First-principles data

* Y₂Pd₉Te (No. 123): HSE06 DOS within ~0.4 eV of EF 0.319 states/eV per atom
* TiMn₁₂ (No. 12), neutral Mn monovacancy (12-fold site), 26-atom host supercell: LDA DOS within ~0.4 eV of EF 1.345 states/eV per atom